Simulation summary

| Compound | Symmetry | System | Theory | Remark | Result |
|---|---|---|---|---|---|
| SrHfIr2Al | I-4m2 | - | PBEsol | - | volume per atom 20.4 A^3/atom |
| Cu2ZnGeTe4 | I-42m | Sn substituting for Zn, 1 in 4 | r2SCAN-L | - | calculated energy gap between occupied and unoccupied states 0.000 eV |
| AlCdSbTe | R3m | Bi dopant on a Te site, 1 in 7 | r2SCAN+D3(BJ)-ATM | doubtful | total magnetization of the cell 0.500 μB; maximum local spin moment 0.104 μB |
| WNb2TaS8 | R3m | Br dopant on a S site (site 5 of 8), 1 in 24 | HSE06+D3(BJ) | - | density of electronic states g(E) within roughly 0.4 eV on either side of the Fermi level 0.411 states/eV per atom |